Relaxed structures from a DFT study of Ge on Si's site next to interstitial F in Si (Fd-3m)

They can include metastable forms and reference structures, such as a clean host or a free molecule. Learned potentials proposed many of the starting structures, and made any amorphous part.

A periodic cell (FGeSi215, charge -1), relaxed in HSE06:
217
Lattice="16.3327 0 0 0 0 16.3327 0 -16.3327 0" pbc="T T T"
Si 6.127 -15.651 0.68
Si 0.716 -15.644 0.691
Si 11.559 -15.624 0.691
Si 3.412 -12.925 0.683
Si 8.844 -12.927 0.686
Si 14.299 -12.895 0.691
Si 0.686 -10.198 0.683
Si 6.125 -10.204 0.681
Si 11.569 -10.205 0.681
Si 3.407 -7.486 0.681
Si 8.847 -7.485 0.68
Si 14.292 -7.484 0.68
Si 0.684 -4.767 0.686
Si 6.126 -4.764 0.68
Si 11.575 -4.767 0.675
Si 14.32 -2.052 0.691
Si 3.406 -2.042 0.681
Si 8.844 -2.036 0.675
Si 4.767 -14.29 2.044
Si 15.65 -14.293 2.035
Si 2.043 -11.568 2.041
Si 7.483 -11.566 2.041
Si 4.764 -8.846 2.043
Si 10.208 -8.845 2.042
Si 15.653 -8.844 2.044
Si 2.045 -6.128 2.041
Si 7.488 -6.122 2.041
Si 12.93 -6.125 2.043
Si 4.765 -3.403 2.042
Si 10.215 -3.396 2.035
Si 7.486 -0.68 2.043
Si 12.934 -0.677 2.049
Si 10.192 -14.29 2.057
Si 12.93 -11.557 2.054
Si 15.654 -3.419 2.057
Si 2.054 -0.681 2.054
Si 3.411 -15.653 3.41
Si 14.291 -15.652 3.408
Si 8.836 -15.648 3.413
Si 0.678 -12.932 3.398
Si 6.125 -12.929 3.405
Si 11.563 -12.927 3.406
Si 3.403 -10.208 3.404
Si 8.847 -10.207 3.403
Si 14.291 -10.2 3.41
Si 0.682 -7.485 3.405
Si 6.126 -7.484 3.402
Si 11.57 -7.485 3.403
Si 3.403 -4.764 3.403
Si 8.853 -4.758 3.397
Si 14.295 -4.775 3.413
Si 0.684 -2.048 3.406
Si 6.126 -2.041 3.403
Si 11.575 -2.036 3.406
Si 2.042 -14.29 4.763
Si 7.478 -14.291 4.771
Si 12.931 -14.286 4.764
Si 4.763 -11.569 4.765
Si 10.208 -11.566 4.767
Si 15.653 -11.569 4.763
Si 2.042 -8.848 4.765
Si 7.486 -8.846 4.763
Si 12.929 -8.842 4.767
Si 4.764 -6.125 4.763
Si 10.208 -6.122 4.761
Si 15.652 -6.133 4.771
Si 2.045 -3.402 4.767
Si 7.488 -3.403 4.761
Si 12.93 -3.405 4.764
Si 4.768 -0.681 4.767
Si 10.206 -0.68 4.764
Si 15.657 -0.68 4.764
Si 0.683 -15.652 6.125
Si 6.12 -15.651 6.13
Si 11.569 -15.651 6.123
Si 3.401 -12.93 6.127
Si 8.844 -12.929 6.124
Si 14.291 -12.928 6.125
Si 0.681 -10.21 6.127
Si 6.124 -10.208 6.125
Si 11.568 -10.204 6.125
Si 3.403 -7.486 6.125
Si 8.847 -7.484 6.123
Si 14.292 -7.491 6.13
Si 0.682 -4.766 6.124
Si 6.126 -4.763 6.123
Si 11.57 -4.764 6.124
Si 3.407 -2.043 6.125
Si 8.847 -2.041 6.124
Si 14.292 -2.041 6.123
Si 4.761 -14.292 7.489
Si 10.205 -14.29 7.482
Si 15.653 -14.291 7.485
Si 2.039 -11.572 7.49
Si 7.484 -11.569 7.487
Si 12.93 -11.564 7.483
Si 15.652 -8.85 7.489
Si 4.763 -8.848 7.487
Si 10.206 -8.846 7.485
Si 2.042 -6.126 7.487
Si 7.486 -6.125 7.485
Si 12.929 -6.129 7.481
Si 4.764 -3.404 7.485
Si 10.208 -3.403 7.484
Si 15.653 -3.405 7.482
Si 2.047 -0.681 7.483
Si 7.482 -0.681 7.481
Si 12.931 -0.679 7.485
Si 3.401 -15.651 8.849
Si 8.839 -15.653 8.838
Si 14.292 -15.651 8.847
Si 6.123 -12.93 8.848
Si 11.567 -12.925 8.837
Si 3.401 -10.209 8.848
Si 8.846 -10.208 8.847
Si 14.293 -10.21 8.849
Si 0.681 -7.488 8.848
Si 6.125 -7.486 8.846
Si 11.568 -7.486 8.843
Si 3.403 -4.765 8.847
Si 8.847 -4.764 8.846
Si 14.291 -4.771 8.839
Si 0.686 -2.044 8.837
Si 6.125 -2.043 8.843
Si 11.569 -2.042 8.844
Si 0.678 -12.932 8.853
Si 2.036 -14.299 10.213
Si 7.487 -14.29 10.208
Si 12.929 -14.277 10.196
Si 4.76 -11.572 10.21
Si 10.208 -11.568 10.207
Si 15.644 -11.574 10.213
Si 2.039 -8.851 10.21
Si 7.484 -8.848 10.208
Si 12.93 -8.844 10.202
Si 4.763 -6.126 10.208
Si 10.208 -6.128 10.204
Si 15.653 -6.124 10.208
Si 2.043 -3.402 10.207
Si 7.483 -3.403 10.204
Si 12.93 -3.415 10.196
Si 4.767 -0.681 10.202
Si 10.195 -0.681 10.196
Si 15.667 -0.682 10.196
Si 11.559 -15.644 11.534
Si 14.299 -2.052 11.534
Si 0.676 -15.654 11.573
Si 6.124 -15.652 11.566
Si 3.397 -12.932 11.571
Si 8.851 -12.932 11.571
Si 14.289 -12.934 11.573
Si 0.678 -10.214 11.571
Si 6.123 -10.21 11.569
Si 11.567 -10.198 11.564
Si 3.401 -7.488 11.569
Si 8.844 -7.485 11.568
Si 14.291 -7.487 11.566
Si 0.678 -4.759 11.571
Si 6.125 -4.766 11.568
Si 11.563 -4.767 11.566
Si 3.412 -2.044 11.564
Si 8.844 -2.048 11.566
Si 12.907 -0.704 12.846
Si 4.764 -14.291 12.929
Si 10.215 -14.293 12.932
Si 2.036 -11.574 12.938
Si 7.487 -11.569 12.929
Si 12.929 -11.557 12.915
Si 4.761 -8.85 12.93
Si 10.205 -8.844 12.929
Si 15.653 -8.846 12.929
Si 2.042 -6.124 12.929
Si 7.478 -6.133 12.93
Si 12.931 -6.125 12.925
Si 4.767 -3.405 12.929
Si 10.192 -3.418 12.928
Si 15.65 -3.396 12.932
Si 2.053 -0.682 12.915
Si 7.486 -0.68 12.925
Ge 15.57 -14.374 13.013
Si 3.403 -15.651 14.29
Si 8.841 -15.652 14.291
Si 0.676 -12.934 14.293
Si 6.124 -12.928 14.291
Si 11.559 -12.895 14.283
Si 3.401 -10.21 14.29
Si 8.839 -10.2 14.292
Si 14.292 -10.208 14.29
Si 0.683 -7.487 14.291
Si 6.12 -7.491 14.29
Si 11.569 -7.484 14.29
Si 3.411 -4.771 14.292
Si 8.836 -4.775 14.287
Si 14.291 -4.769 14.291
Si 0.716 -2.052 14.283
Si 11.559 -2.052 14.262
Si 6.127 -2.041 14.29
Si 14.137 -15.807 14.446
F 13.05 -0.56 15.532
Si 12.934 -3.41 15.648
Si 10.2 -0.677 15.648
Si 2.053 -14.277 15.653
Si 7.486 -14.286 15.651
Si 12.907 -14.207 15.675
Si 4.767 -11.564 15.652
Si 10.195 -11.557 15.653
Si 15.667 -11.557 15.653
Si 2.047 -8.844 15.652
Si 7.482 -8.842 15.653
Si 12.931 -8.846 15.651
Si 4.768 -6.129 15.653
Si 10.206 -6.125 15.652
Si 15.657 -6.125 15.651
Si 2.054 -3.415 15.653
Si 7.486 -3.405 15.652
Si 4.765 -0.679 15.651
Si 15.736 -0.704 15.675

A periodic cell (FGeSi215, net moment 1 μB), relaxed in HSE06:
217
Lattice="16.3327 0 0 0 0 16.3327 0 -16.3327 0" pbc="T T T"
Si 0.682 -15.652 0.68
Si 6.122 -15.65 0.685
Si 11.567 -15.644 0.693
Si 3.403 -12.93 0.681
Si 8.846 -12.926 0.685
Si 14.295 -12.929 0.682
Si 0.685 -10.21 0.674
Si 6.126 -10.207 0.681
Si 11.57 -10.204 0.682
Si 3.406 -7.489 0.674
Si 8.848 -7.486 0.68
Si 14.293 -7.487 0.68
Si 0.683 -4.764 0.68
Si 6.125 -4.766 0.681
Si 11.567 -4.763 0.686
Si 3.4 -2.042 0.682
Si 8.84 -2.038 0.693
Si 14.292 -2.039 0.686
Si 4.762 -14.29 2.044
Si 15.654 -14.292 2.039
Si 2.043 -11.57 2.041
Si 7.486 -11.566 2.044
Si 12.929 -11.582 2.028
Si 15.657 -8.853 2.033
Si 4.766 -8.847 2.041
Si 10.208 -8.844 2.042
Si 2.049 -6.128 2.033
Si 7.488 -6.125 2.039
Si 12.931 -6.127 2.041
Si 4.778 -3.4 2.028
Si 10.207 -3.401 2.046
Si 15.655 -3.402 2.041
Si 2.04 -0.679 2.042
Si 12.93 -0.678 2.046
Si 10.205 -14.286 2.051
Si 7.482 -0.676 2.051
Si 3.404 -15.655 3.403
Si 8.847 -15.651 3.409
Si 14.294 -15.65 3.401
Si 0.685 -12.936 3.401
Si 6.126 -12.93 3.404
Si 11.571 -12.929 3.407
Si 3.405 -10.209 3.402
Si 8.851 -10.208 3.403
Si 14.299 -10.241 3.37
Si 0.686 -7.49 3.392
Si 6.132 -7.489 3.4
Si 11.571 -7.489 3.401
Si 3.437 -4.771 3.37
Si 8.846 -4.766 3.401
Si 14.299 -4.77 3.398
Si 0.685 -2.042 3.401
Si 6.125 -2.042 3.407
Si 11.571 -2.042 3.406
Si 12.929 -8.903 4.708
Si 2.099 -3.4 4.708
Si 2.043 -14.297 4.764
Si 7.486 -14.29 4.767
Si 12.932 -14.293 4.765
Si 4.766 -11.57 4.764
Si 10.208 -11.569 4.767
Si 15.657 -11.577 4.758
Si 2.045 -8.849 4.762
Si 7.493 -8.847 4.764
Si 4.773 -6.128 4.758
Si 10.208 -6.121 4.763
Si 15.661 -6.133 4.755
Si 7.489 -3.403 4.765
Si 12.936 -3.407 4.758
Si 4.765 -0.679 4.767
Si 10.21 -0.682 4.768
Si 15.65 -0.68 4.763
Si 14.297 -7.562 6.049
Si 0.758 -4.768 6.049
Si 0.68 -15.656 6.127
Si 6.126 -15.652 6.124
Si 11.572 -15.655 6.129
Si 3.406 -12.936 6.121
Si 8.848 -12.93 6.124
Si 14.293 -12.931 6.124
Si 0.686 -10.218 6.12
Si 6.132 -10.21 6.121
Si 11.571 -10.21 6.122
Si 3.414 -7.49 6.12
Si 8.852 -7.484 6.127
Si 6.127 -4.764 6.124
Si 11.568 -4.757 6.121
Si 3.406 -2.042 6.122
Si 8.851 -2.043 6.129
Si 14.286 -2.04 6.121
Si 12.887 -6.246 7.364
Si 15.775 -3.358 7.364
Si 4.767 -14.292 7.486
Si 10.208 -14.289 7.488
Si 15.653 -14.29 7.486
Si 2.049 -11.577 7.483
Si 7.488 -11.571 7.486
Si 12.931 -11.569 7.484
Si 4.773 -8.853 7.483
Si 15.661 -8.856 7.478
Si 10.208 -8.847 7.49
Si 2.052 -6.133 7.478
Si 7.486 -6.125 7.486
Si 4.765 -3.402 7.484
Si 10.207 -3.401 7.502
Si 2.043 -0.68 7.49
Si 7.484 -0.68 7.488
Si 12.93 -0.679 7.502
Ge 14.872 -5.343 8.267
Si 3.405 -15.65 8.845
Si 8.813 -15.617 8.847
Si 0.683 -12.931 8.847
Si 6.125 -12.929 8.845
Si 11.567 -12.925 8.848
Si 3.437 -10.241 8.84
Si 8.846 -10.21 8.845
Si 14.299 -10.213 8.841
Si 0.758 -7.562 8.843
Si 6.127 -7.487 8.847
Si 3.409 -4.77 8.841
Si 6.121 -2.039 8.848
Si 14.287 -15.642 8.852
Si 11.568 -7.49 8.854
Si 8.838 -4.759 8.852
Si 0.685 -2.04 8.854
Si 11.475 -1.947 8.864
F 13.615 -4.085 9.528
Si 2.041 -14.293 10.208
Si 7.469 -14.273 10.216
Si 12.926 -14.282 10.214
Si 4.779 -11.583 10.211
Si 10.207 -11.565 10.209
Si 15.655 -11.569 10.208
Si 2.099 -8.903 10.211
Si 12.936 -8.853 10.203
Si 7.489 -8.845 10.207
Si 4.765 -6.127 10.208
Si 10.207 -6.108 10.21
Si 2.049 -3.407 10.203
Si 7.478 -3.397 10.214
Si 4.761 -0.678 10.209
Si 15.637 -0.679 10.21
Si 10.142 -0.613 10.238
Si 15.775 -6.247 10.252
Si 12.668 -3.139 10.471
Si 0.677 -15.655 11.568
Si 6.113 -15.644 11.573
Si 11.554 -15.622 11.585
Si 3.4 -12.929 11.569
Si 8.84 -12.918 11.573
Si 14.292 -12.925 11.572
Si 0.685 -10.21 11.569
Si 6.125 -10.204 11.569
Si 11.571 -10.205 11.569
Si 3.406 -7.489 11.569
Si 8.851 -7.482 11.568
Si 14.286 -7.489 11.571
Si 0.685 -4.757 11.571
Si 6.121 -4.763 11.572
Si 3.401 -2.042 11.569
Si 8.818 -2.026 11.585
Si 11.475 -4.746 11.664
Si 14.275 -1.946 11.665
Si 4.756 -14.286 12.935
Si 10.195 -14.27 12.944
Si 15.651 -14.289 12.931
Si 2.04 -11.569 12.932
Si 7.482 -11.56 12.935
Si 12.93 -11.565 12.933
Si 4.765 -8.844 12.932
Si 10.21 -8.843 12.929
Si 15.65 -8.847 12.931
Si 2.043 -6.121 12.931
Si 7.484 -6.123 12.931
Si 12.93 -6.108 12.932
Si 4.761 -3.401 12.933
Si 15.637 -3.401 12.932
Si 2.039 -0.682 12.929
Si 7.466 -0.666 12.944
Si 10.142 -3.372 12.998
Si 12.901 -0.613 12.998
Si 3.398 -15.651 14.292
Si 8.84 -15.644 14.299
Si 14.293 -15.617 14.327
Si 0.682 -12.93 14.291
Si 6.122 -12.926 14.293
Si 11.567 -12.918 14.3
Si 3.404 -10.208 14.288
Si 8.847 -10.202 14.292
Si 14.294 -10.209 14.294
Si 0.68 -7.484 14.288
Si 6.126 -7.486 14.291
Si 11.572 -7.481 14.288
Si 3.405 -4.766 14.294
Si 8.813 -4.764 14.327
Si 14.287 -4.758 14.301
Si 0.677 -2.043 14.288
Si 6.114 -2.038 14.3
Si 11.554 -2.026 14.321
Si 2.043 -8.847 15.646
Si 2.04 -14.29 15.653
Si 7.481 -14.285 15.659
Si 12.923 -14.273 15.671
Si 4.762 -11.566 15.654
Si 10.205 -11.56 15.657
Si 15.654 -11.571 15.652
Si 7.486 -8.844 15.653
Si 12.932 -8.845 15.65
Si 4.767 -6.125 15.652
Si 10.208 -6.123 15.655
Si 15.653 -6.125 15.653
Si 2.041 -3.403 15.65
Si 7.469 -3.395 15.67
Si 12.926 -3.397 15.662
Si 4.756 -0.676 15.657
Si 10.195 -0.666 15.674
Si 15.651 -0.68 15.655

A periodic cell (FGeSi215, charge +1), relaxed in HSE06:
217
Lattice="16.3327 0 0 0 0 16.3327 0 -16.3327 0" pbc="T T T"
Si 14.621 -2.371 0.355
Si 0.76 -4.843 0.645
Si 0.683 -15.666 0.688
Si 6.12 -15.649 0.681
Ge 11.471 -15.554 0.682
Si 3.4 -12.932 0.681
Si 8.804 -12.887 0.68
Si 14.294 -12.91 0.685
Si 0.686 -10.208 0.68
Si 6.117 -10.2 0.678
Si 11.566 -10.203 0.681
Si 3.426 -7.509 0.672
Si 8.849 -7.483 0.681
Si 14.297 -7.496 0.675
Si 6.124 -4.769 0.68
Si 11.583 -4.766 0.688
Si 3.412 -2.048 0.675
Si 8.827 -2.044 0.685
F 13.639 -1.389 1.413
Si 4.761 -14.288 2.043
Si 15.638 -14.289 2.036
Si 2.04 -11.571 2.042
Si 12.924 -11.559 2.047
Si 4.77 -8.853 2.045
Si 15.656 -8.851 2.042
Si 10.205 -8.844 2.043
Si 2.084 -6.168 2.044
Si 7.488 -6.123 2.042
Si 12.935 -6.138 2.038
Si 15.764 -3.514 2.031
Si 4.767 -3.406 2.041
Si 10.205 -3.389 2.036
Si 2.055 -0.685 2.038
Si 7.476 -0.674 2.047
Si 10.118 -14.201 2.095
Si 7.46 -11.544 2.051
Si 12.62 -0.371 2.398
Si 3.404 -15.651 3.404
Si 8.808 -15.635 3.425
Si 0.677 -12.934 3.402
Si 6.111 -12.92 3.407
Si 11.551 -12.891 3.425
Si 3.398 -10.206 3.403
Si 8.837 -10.194 3.407
Si 14.29 -10.204 3.406
Si 0.68 -7.487 3.401
Si 6.123 -7.481 3.403
Si 11.568 -7.487 3.404
Si 3.404 -4.764 3.401
Si 8.851 -4.761 3.402
Si 14.286 -4.766 3.387
Si 0.683 -2.037 3.387
Si 6.121 -2.041 3.406
Si 14.292 -15.544 3.519
Si 11.461 -2.043 3.518
Si 2.039 -14.293 4.763
Si 7.459 -14.275 4.784
Si 12.894 -14.215 4.841
Si 4.754 -11.563 4.769
Si 15.65 -11.568 4.764
Si 10.192 -11.542 4.784
Si 2.039 -8.846 4.765
Si 7.48 -8.837 4.769
Si 12.929 -8.844 4.767
Si 4.763 -6.122 4.765
Si 10.209 -6.123 4.763
Si 15.651 -6.12 4.76
Si 2.036 -3.401 4.76
Si 7.484 -3.4 4.764
Si 12.938 -3.393 4.77
Si 4.761 -0.68 4.767
Si 15.643 -0.688 4.77
Si 10.132 -0.645 4.841
Si 0.68 -15.654 6.123
Si 6.109 -15.648 6.137
Si 3.396 -12.928 6.127
Si 8.838 -12.921 6.135
Si 0.681 -10.209 6.123
Si 6.121 -10.204 6.127
Si 11.565 -10.192 6.137
Si 3.403 -7.486 6.122
Si 8.845 -7.479 6.127
Si 14.291 -7.483 6.123
Si 0.679 -4.762 6.122
Si 6.126 -4.764 6.123
Si 11.571 -4.763 6.123
Si 3.4 -2.042 6.123
Si 14.287 -2.037 6.139
Si 11.552 -15.635 6.16
Si 14.293 -12.888 6.167
Si 8.806 -2.043 6.167
Si 4.753 -14.286 7.493
Si 10.191 -14.275 7.51
Si 15.65 -14.292 7.487
Si 2.038 -11.568 7.487
Si 7.479 -11.562 7.493
Si 12.921 -11.545 7.51
Si 4.762 -8.845 7.487
Si 10.203 -8.836 7.493
Si 15.652 -8.847 7.481
Si 2.043 -6.126 7.48
Si 7.485 -6.121 7.487
Si 12.931 -6.124 7.485
Si 4.764 -3.403 7.481
Si 10.209 -3.401 7.487
Si 15.654 -3.404 7.488
Si 2.041 -0.681 7.485
Si 7.462 -0.671 7.51
Si 12.925 -0.675 7.496
Si 3.398 -15.652 8.848
Si 0.681 -12.932 8.846
Si 3.403 -10.21 8.845
Si 0.685 -7.491 8.838
Si 6.126 -7.486 8.845
Si 11.569 -7.481 8.848
Si 3.408 -4.768 8.838
Si 8.849 -4.764 8.846
Si 14.292 -4.766 8.845
Si 0.683 -2.043 8.845
Si 8.836 -15.648 8.861
Si 14.291 -15.649 8.851
Si 6.121 -12.928 8.851
Si 11.565 -12.919 8.861
Si 8.845 -10.204 8.851
Si 14.294 -10.2 8.854
Si 6.117 -2.045 8.854
Si 11.566 -2.041 8.851
Si 2.041 -14.29 10.208
Si 7.479 -14.286 10.218
Si 12.929 -14.288 10.21
Si 4.762 -11.568 10.21
Si 10.203 -11.563 10.218
Si 15.653 -11.573 10.206
Si 2.043 -8.85 10.204
Si 12.928 -8.85 10.202
Si 7.485 -8.845 10.21
Si 4.767 -6.126 10.204
Si 10.207 -6.124 10.208
Si 15.656 -6.134 10.195
Si 2.051 -3.406 10.195
Si 7.49 -3.403 10.206
Si 12.931 -3.406 10.204
Si 4.767 -0.678 10.202
Si 10.205 -0.68 10.21
Si 15.656 -0.681 10.204
Si 14.3 -7.506 11.548
Si 0.696 -4.779 11.547
Si 3.424 -2.051 11.548
Si 0.683 -15.654 11.565
Si 6.12 -15.652 11.572
Si 11.567 -15.651 11.566
Si 3.404 -12.933 11.569
Si 8.845 -12.929 11.576
Si 14.291 -12.931 11.57
Si 0.686 -10.217 11.563
Si 6.127 -10.21 11.569
Si 11.569 -10.203 11.572
Si 3.409 -7.493 11.562
Si 8.85 -7.487 11.569
Si 6.134 -4.769 11.563
Si 11.571 -4.766 11.565
Si 8.847 -2.042 11.57
Si 14.297 -2.047 11.559
Si 4.762 -14.291 12.933
Si 10.21 -14.293 12.933
Si 15.656 -14.293 12.929
Si 2.044 -11.575 12.928
Si 7.485 -11.569 12.934
Si 12.931 -11.567 12.928
Si 4.768 -8.851 12.929
Si 15.656 -8.86 12.92
Si 10.208 -8.845 12.933
Si 12.929 -6.163 12.893
Si 2.05 -6.133 12.921
Si 7.492 -6.127 12.928
Si 4.777 -3.407 12.92
Si 10.209 -3.406 12.929
Si 15.668 -3.419 12.898
Si 2.08 -0.679 12.892
Si 7.484 -0.681 12.928
Si 12.934 -0.684 12.915
Si 14.326 -4.835 14.221
Si 0.752 -2.076 14.221
Si 3.403 -15.654 14.292
Si 8.845 -15.655 14.288
Si 14.292 -15.664 14.28
Si 0.68 -12.932 14.292
Si 6.126 -12.933 14.292
Si 11.572 -12.929 14.288
Si 3.409 -10.217 14.286
Si 8.85 -10.209 14.292
Si 14.293 -10.209 14.288
Si 0.697 -7.509 14.275
Si 6.134 -7.492 14.286
Si 11.571 -7.486 14.292
Si 3.426 -4.78 14.275
Si 8.849 -4.763 14.292
Si 6.126 -2.043 14.288
Si 11.581 -2.042 14.28
Si 12.96 -14.268 15.644
Si 2.053 -8.859 15.648
Si 12.931 -8.85 15.649
Si 15.67 -6.159 15.636
Si 4.776 -6.136 15.648
Si 12.934 -3.503 15.551
Si 2.076 -3.42 15.636
Si 4.767 -0.681 15.649
Si 10.185 -0.711 15.644
Si 15.753 -0.684 15.55
Si 2.036 -14.294 15.654
Si 7.485 -14.292 15.655
Si 4.765 -11.574 15.653
Si 10.209 -11.568 15.655
Si 15.658 -11.563 15.65
Si 7.491 -8.848 15.653
Si 10.211 -6.12 15.654
Si 7.479 -3.409 15.65

A periodic cell (FGeSi215, charge -1), relaxed in HSE06:
217
Lattice="16.3327 0 0 0 0 16.3327 0 -16.3327 0" pbc="T T T"
Si 0.681 -15.651 0.681
Si 6.12 -15.651 0.685
Si 11.567 -15.645 0.693
Si 3.4 -12.929 0.682
Si 8.845 -12.926 0.685
Si 14.294 -12.932 0.678
Si 0.682 -10.208 0.677
Si 6.123 -10.206 0.682
Si 11.57 -10.204 0.682
Si 3.403 -7.487 0.677
Si 8.846 -7.487 0.681
Si 14.291 -7.486 0.682
Si 0.681 -4.764 0.682
Si 6.127 -4.766 0.679
Si 11.567 -4.764 0.688
Si 3.398 -2.042 0.682
Si 8.84 -2.039 0.693
Si 14.292 -2.039 0.688
Si 4.76 -14.289 2.045
Si 15.652 -14.29 2.039
Si 2.041 -11.567 2.043
Si 7.484 -11.565 2.045
Si 12.929 -11.585 2.026
Si 15.655 -8.851 2.038
Si 4.762 -8.846 2.043
Si 10.206 -8.842 2.042
Si 2.045 -6.127 2.038
Si 7.485 -6.125 2.039
Si 12.93 -6.126 2.046
Si 4.78 -3.401 2.026
Si 10.206 -3.402 2.048
Si 15.653 -3.403 2.046
Si 2.037 -0.679 2.042
Si 12.929 -0.679 2.048
Si 10.205 -14.286 2.051
Si 7.481 -0.677 2.051
Si 3.401 -15.655 3.404
Si 8.846 -15.651 3.409
Si 14.296 -15.65 3.401
Si 0.682 -12.934 3.403
Si 6.123 -12.929 3.405
Si 11.57 -12.928 3.407
Si 3.399 -10.204 3.406
Si 8.85 -10.207 3.404
Si 14.294 -10.243 3.368
Si 0.676 -7.482 3.4
Si 6.129 -7.488 3.403
Si 11.568 -7.491 3.402
Si 3.437 -4.767 3.368
Si 8.844 -4.768 3.401
Si 14.3 -4.773 3.404
Si 0.686 -2.041 3.402
Si 6.123 -2.042 3.407
Si 11.573 -2.046 3.41
Si 12.928 -8.904 4.707
Si 2.098 -3.401 4.707
Si 2.04 -14.297 4.765
Si 7.484 -14.29 4.767
Si 12.932 -14.293 4.765
Si 4.762 -11.567 4.765
Si 10.206 -11.569 4.769
Si 15.655 -11.573 4.76
Si 2.038 -8.843 4.767
Si 7.491 -8.846 4.765
Si 4.767 -6.127 4.76
Si 10.209 -6.119 4.763
Si 15.656 -6.129 4.775
Si 7.487 -3.404 4.765
Si 12.936 -3.409 4.767
Si 4.764 -0.679 4.769
Si 10.21 -0.682 4.768
Si 15.646 -0.682 4.763
Si 0.678 -15.659 6.127
Si 6.125 -15.651 6.124
Si 11.57 -15.654 6.129
Si 3.403 -12.934 6.123
Si 8.846 -12.93 6.124
Si 14.291 -12.928 6.125
Si 0.676 -10.211 6.129
Si 6.128 -10.208 6.123
Si 11.568 -10.209 6.12
Si 3.406 -7.482 6.129
Si 8.853 -7.483 6.127
Si 14.278 -7.55 6.061
Si 0.744 -4.751 6.061
Si 6.123 -4.764 6.125
Si 11.566 -4.765 6.128
Si 3.404 -2.041 6.12
Si 8.849 -2.043 6.129
Si 14.292 -2.038 6.128
Si 12.887 -6.225 7.386
Si 15.752 -3.359 7.386
Si 4.766 -14.29 7.486
Si 10.207 -14.287 7.488
Si 15.652 -14.29 7.486
Si 2.045 -11.573 7.483
Si 7.485 -11.571 7.486
Si 12.93 -11.565 7.485
Si 4.767 -8.851 7.483
Si 10.209 -8.847 7.492
Si 15.656 -8.836 7.482
Si 2.031 -6.129 7.482
Si 7.485 -6.124 7.486
Si 4.759 -3.403 7.485
Si 10.207 -3.4 7.499
Si 2.042 -0.682 7.492
Si 7.482 -0.679 7.487
Si 12.928 -0.679 7.499
Ge 15.031 -5.503 8.107
Si 3.405 -15.65 8.842
Si 8.817 -15.622 8.846
Si 0.681 -12.928 8.847
Si 6.127 -12.932 8.845
Si 11.567 -12.923 8.846
Si 3.438 -10.243 8.844
Si 8.844 -10.21 8.842
Si 14.3 -10.207 8.838
Si 6.123 -7.486 8.847
Si 11.566 -7.483 8.846
Si 3.401 -4.773 8.838
Si 0.677 -2.038 8.846
Si 6.118 -2.039 8.846
Si 14.286 -15.644 8.852
Si 0.745 -7.55 8.86
Si 8.839 -4.758 8.852
Si 11.483 -1.955 8.863
F 13.631 -4.105 9.509
Si 2.04 -14.293 10.206
Si 7.472 -14.277 10.215
Si 12.926 -14.281 10.213
Si 4.78 -11.585 10.209
Si 10.206 -11.563 10.209
Si 15.653 -11.565 10.208
Si 2.099 -8.904 10.21
Si 7.487 -8.845 10.206
Si 12.936 -8.844 10.202
Si 4.759 -6.126 10.208
Si 10.207 -6.111 10.21
Si 2.038 -3.409 10.202
Si 7.476 -3.398 10.213
Si 4.757 -0.679 10.209
Si 15.639 -0.679 10.21
Si 10.148 -0.621 10.235
Si 15.752 -6.225 10.251
Si 12.699 -3.171 10.439
Si 0.676 -15.654 11.568
Si 6.113 -15.645 11.571
Si 11.555 -15.625 11.583
Si 3.398 -12.928 11.568
Si 8.84 -12.918 11.571
Si 14.292 -12.923 11.571
Si 0.686 -10.209 11.57
Si 6.123 -10.204 11.568
Si 11.573 -10.201 11.565
Si 3.404 -7.491 11.57
Si 8.849 -7.481 11.568
Si 14.292 -7.483 11.572
Si 0.677 -4.765 11.572
Si 6.118 -4.764 11.571
Si 3.396 -2.046 11.565
Si 8.82 -2.028 11.583
Si 11.482 -4.747 11.655
Si 14.274 -1.955 11.655
Si 4.755 -14.286 12.934
Si 10.196 -14.271 12.942
Si 15.651 -14.287 12.931
Si 2.037 -11.569 12.932
Si 7.481 -11.56 12.933
Si 12.929 -11.563 12.932
Si 4.764 -8.842 12.932
Si 10.21 -8.843 12.928
Si 15.646 -8.847 12.929
Si 2.042 -6.119 12.929
Si 7.482 -6.123 12.931
Si 12.928 -6.111 12.931
Si 4.757 -3.402 12.932
Si 15.639 -3.4 12.931
Si 2.037 -0.682 12.928
Si 7.466 -0.668 12.942
Si 10.148 -3.376 12.99
Si 12.903 -0.621 12.99
Si 3.396 -15.651 14.292
Si 8.84 -15.645 14.298
Si 14.292 -15.622 14.322
Si 0.681 -12.93 14.292
Si 6.12 -12.926 14.293
Si 11.567 -12.918 14.298
Si 3.401 -10.207 14.288
Si 8.846 -10.202 14.292
Si 14.296 -10.21 14.294
Si 0.678 -7.483 14.285
Si 6.125 -7.487 14.292
Si 11.571 -7.481 14.289
Si 3.405 -4.768 14.294
Si 8.816 -4.764 14.322
Si 14.286 -4.758 14.299
Si 0.676 -2.043 14.289
Si 6.113 -2.039 14.298
Si 11.555 -2.028 14.318
Si 2.04 -8.846 15.647
Si 2.038 -14.29 15.654
Si 7.48 -14.285 15.658
Si 12.923 -14.277 15.667
Si 4.76 -11.565 15.654
Si 10.205 -11.56 15.657
Si 15.652 -11.571 15.653
Si 7.485 -8.844 15.654
Si 12.932 -8.845 15.651
Si 4.766 -6.125 15.653
Si 10.207 -6.123 15.656
Si 15.652 -6.124 15.653
Si 2.04 -3.404 15.651
Si 7.471 -3.396 15.667
Si 12.926 -3.398 15.662
Si 4.755 -0.677 15.657
Si 10.196 -0.668 15.672
Si 15.651 -0.679 15.656
